First-principles data

Calculations on wurtzite AlN with 33.3% Gd on the cation sublattice ((0001) film, +3% epitaxial strain, one Al₃₂Gd₁₆N₄₈ SQS supercell, single-domain state) with r2SCAN+rVV10 (remark: this method missed its lab check) yield a d33,eff of a clamped film along the film normal of 10.75 pm/V.